Simulation summary

| Compound | Space group | Case | Functional | Remark | Result | experiment |
|---|---|---|---|---|---|---|
| trigonal Pb2SnSSe2 | P3m1 | (11-20) surface plane, 6.5 Å thick film | LDA | - | conduction band minimum below the vacuum level 4.3 eV | - |
| rhombohedral ordered Ge0.1Si0.9 | R3m | neutral missing Si atom (VSi) (site 6 of 9), supercell size: 40 atoms, chemical potential limit: Si-rich | PBEsol | - | energy of formation 3.1 eV | - |
| HfZr3TiN5 | R3m | - | PBE | - | DOS within ~0.4 eV of E_F 0.325 states/eV per atom | - |
| α-Ti | P63/mmc | (11-20) surface, 5.9 Å film | PBEsol | doubtful: it includes the strain energy of another functional's geometry | surface energy per unit area 2.3 J/m2 | Ti (P63/mmc): mean surface energy = 1.7 J/m² |
| Ni2Cu3 | - | slab cut parallel to the (001) plane, ~12 Å thick ({110} of the parent cubic lattice), outermost Cu replaced by Ag | PBEsol | doubtful | DOS within ~0.2 eV of E_F 0.817 states/eV per atom | - |
| InP | - | (110) film, about 10 Å thick, with As for the outermost P | PBE+D4 | - | conduction band minimum below the vacuum level 3.8 eV | - |
| Pt3SeS5 | - | sheet | HSE06 | doubtful | conduction band minimum below the vacuum level 4.4 eV | - |
| orthorhombic In3PAsSb | Imm2 | (100) surface plane, 6.6 Å thick film | vdW-DF-cx | - | E_vac − E_VBM 4.6 eV | - |
| rhombohedral AuZn | R-3m | - | LDA | - | calculated bandgap 0.0 eV | AuZn (CsCl type, Pm-3m): band gap = 0 eV (a metal, no gap) |
| orthorhombic ordered W0.5Mo0.5PI | Pmc21 | - | optB86b-vdW | - | DOS within ~0.4 eV of E_F 0.605 states/eV per atom | - |
| KAlF4 | I-4m2 | (100) surface, 14.6 Å film | PBE | - | E_vac − E_VBM 8.9 eV | - |
| monoclinic CoNiB2 | C2/m | - | PW91 | - | calculated bandgap 0.0 eV | - |
| Pt2Mo-type VNi2 | Immm | (001) surface plane, 18.8 Å thick film | PET-OMat-S (machine-learned potential) | - | surface energy per unit area 2.5 J/m2 | - |
| orthorhombic CoAuSi2 | Pmn21 | (010) surface plane, 16.4 Å thick film | PBEsol | doubtful: it includes the strain energy of another functional's geometry | surface energy per unit area 1.5 J/m2 | - |
| monoclinic MnFe2Ni9 | P2/m | Pt substitutional on Ni (PtNi) (site 2 of 4), 1 out of 18 | PBE | - | DOS within ~0.4 eV of E_F 0.808 states/eV per atom; spin polarization around the Fermi energy -38.84 %; total magnetic moment per cell 29.43 μB; largest single-site spin moment (m_max) 3.296 μB | - |
| orthorhombic Ti2HfSnS8 | C222 | - | PET-OMAD-S (machine-learned potential) | - | ω_max(Γ) of the simulation cell 397.9 cm⁻¹ | - |
| tetragonal Sr4As2O | I4/mmm | La substitutional on Sr (LaSr) (10-fold site), 1 out of 20 | PBEsol | - | lattice parameter a 4.790 Å; lattice parameter c 16.33 Å; average distance from the dopant site to its 2 nearest neighbors 2.703 Å; relative change in volume per atom 0.206 % | - |
| monoclinic CuAg3In4S8 | Pm | - | PBEsol | - | calculated bandgap 0.0 eV | - |
| GaVC2 | P63mc | - | PBEsol | - | elastic stiffness constant C33 211.1 GPa; elastic stiffness constant C44 46.87 GPa; Poisson's ratio (Voigt–Reuss–Hill average) 0.351; polycrystalline longitudinal sound velocity 7.038 km/s; speed of sound (shear waves, polycrystal) 3.367 km/s; θ_D from elastic constants 492.2 K | - |
| MgO | - | slab cut parallel to the (110) plane, ≈7 Å thick, Mg → Ni substitution at the outermost Mg sites | PBEsol | - | calculated bandgap 0.0 eV | - |
| hexagonal Ti2Mo2C3Si | P63/mmc | Hf substitutional on Mo (HfMo), dopant: Hf, 25% | WC | - | DOS within ~0.4 eV of E_F 0.395 states/eV per atom | - |
| tetragonal HfVSi | P4/nmm | - | r2SCAN | - | lattice parameter a 3.645 Å; lattice parameter c 7.144 Å; crystallographic density D_x 9.010 g/cm³; nearest-neighbor distance averaged over all atoms 2.592 Å; shortest interatomic distance d_min 2.537 Å | a = 3.662, c = 7.135 Å (PbFCl type) |
| monoclinic Ga6P3Sb2As | C2 | (100) surface plane, 6.1 Å thick film | PBE+D3(BJ) | - | E_vac − E_VBM 5.0 eV | - |
| rhombohedral Sb2MnFeO6 | R3 | - | LDA | not the ground state | calculated bandgap 0.0 eV | - |